Simulation summary

1. CoZnNaH6 (P312): PBEsol (remark: doubtful) min. optical phonon freq. at Γ (imag. as negative) 71.15 1/cm
2. InNi2Cu (I-4m2): SevenNet-l3i5 (machine-learned potential) volume per atom 13.4 Å³/atom